Simulation summary

| Compound | Symmetry | Case | Method | Remark | Phonon resistivity ρph perpendicular to c at T = 300 K [μΩ·cm] | c-axis ρe-ph at 300 K [μΩ·cm] | λep | Mean free path of electrons at 300 K [nm] |
|---|---|---|---|---|---|---|---|---|
| hafnium gallium carbide (Hf2GaC) | R-3m, #166 | using the Ti2GaC cell parameters | r²SCAN | - | 10.97 | 24.23 | 0.308 | 10.86 |
| Ti-Ga-Al compound TiGaAl2 | I4/mmm, #139 | using the ZrGaAl2 cell parameters | r²SCAN | - | 12.96 | 16.14 | 0.232 | 11.47 |
| Nb-Ta-W-Mo compound NbTaW2Mo4 | P4/mmm, #123 | - | r²SCAN | - | 5.447 | 5.432 | 0.255 | 16.51 |
| Hf-Zr-Ga compound HfZrGa | P6_3/mmc, #194 | - | r²SCAN | - | 76.56 | 29.12 | 0.713 | 2.415 |
| ZrAgPdAl | I-4m2 | on the lattice of ZrRhPdAl | GGA-PBEsol | - | 30.94 | 58.04 | 0.328 | 6.523 |
| V-Mo compound V3Mo5 | P4/mmm, #123 | - | r²SCAN | - | 5.501 | 6.532 | 0.319 | 14.20 |
| Co-Cu-Al compound CoCuAl4 | R-3m, #166 | - | r²SCAN | - | 8.656 | 12.64 | 0.340 | 10.80 |
| Mg-Sc-Ag compound Mg3ScAg4 | P4/mmm, #123 | - | r²SCAN | - | 11.48 | 10.06 | 0.297 | 10.55 |
| scandium titanium platinum nitride (ScTi2PtN) | I4/mcm, #140 | - | r²SCAN | - | 49.27 | 24.84 | 0.186 | 8.489 |
| PtAg5 | P-6m2 | - | r²SCAN | - | 2.319 | 4.734 | 0.185 | 39.18 |
| Rh-Pd-Sn compound Rh2PdSn | I4/mmm, #139 | - | r²SCAN | - | 32.69 | 21.72 | 0.543 | 3.799 |
| Sr-Mg compound Sr5Mg | P4/mmm, #123 | - | r²SCAN | - | 28.27 | 31.18 | 0.230 | 8.356 |
| tantalum phosphide (Ta2P3) | P-6m2, #187 | using the Mo2P3 cell parameters | GGA-PBEsol | - | 47.14 | 50.41 | 0.463 | 4.337 |
| Y-Hf-Rh compound YHf2Rh3 | P4/mmm, #123 | - | r²SCAN | - | 26.91 | 42.63 | 0.510 | 4.472 |
| Sr2Rh3Zn | R-3m | on the lattice of La2Rh3Zn | r²SCAN | - | 36.93 | 134.1 | 0.438 | 6.945 |
| scandium hafnium nitride (ScHfN) | P3m1, #156 | - | GGA-PBEsol | doubtful | 35.26 | 53.73 | 0.356 | 4.438 |